With rev-vdW-DF2, we obtain for CH2CH2OH on the Ru(0001) surface at a cod precoverage of 1.3 molecules nm⁻² (1.59 nm² cell, cod: 1,5-cyclooctadiene) (remark: this method missed its lab check on clean surfaces; the clean surface's cell may differ in width) a change in adsorption energy from the clean surface (positive if weaker) of 0.24 eV. With r2SCAN+rVV10//rev-vdW-DF2, we obtain for MoCl4 adsorbed on Mo(110) with a precoverage of 10.7 CO nm⁻² (surface cell area 1.12 nm²) (remark: the same calculation in rev-vdW-DF2 missed its lab check on clean surfaces; it may split as it lands; a ligand has nearly left the adsorbed molecule; an adsorbed state may be short-lived; it binds differently on the clean surface) a change in adsorption energy from the clean surface (positive if weaker) of 4.88 eV.